Calculated properties

r2SCAN+rVV10 run on KCOF3 (P21/c), (010) surface finished: ionization energy = 7.7 eV